DFT results

Formula, System, Functional, Remark, eQV_zz/h at the ¹⁷O nucleus [MHz], Atomic spin population (Voronoi partitioning) [electrons]
rock-salt magnesium oxide, "aluminum–vacancy defect pair (Al_Mg–v_Mg), charge 0, spin 1/2, about Cs symmetry, nucleus: O with 6 Mg at 2.08 to 2.16 Å, 2.92 Å from the atom with the most spin, mean of 2 alike", r2SCAN on HSE06 geometries, "HSE06, which gave the structure, may spread the hole too far; its structure isn't quite that of the measured centre", -0.71, 0.035
ferroelectric orthorhombic hafnia, "substitutional lutetium impurity at the hafnium site (Lu_Hf), charge +1, spin 1, about C1 symmetry, nucleus: O with 3 Hf at 2.13 to 2.27 Å and 1 O at 2.35 Å, 4.41 Å from the atom with the most spin", r2SCAN on HSE06 geometries, "a lower, rearranged state exists; the electron may be partly the host's own", -6.78, 0.483